| Compound | Case | Functional | Remark | Transition-state energy referenced to the vapour-phase reactant [eV] |
|---|---|---|---|---|
| Ir(CH₂CHCH₂)₃* → Ir(CH₂CHCH₂)₂(CH₂CHCH)* + H* on Ir(111) precovered with 5.6 CO/nm² | periodic surface cell of 1.61 square nanometres | RPBE//rev-vdW-DF2 | the barrier may be too high, as the path starts above the reactants' lowest state; any barrier to entering the layer is left out | 1.66 |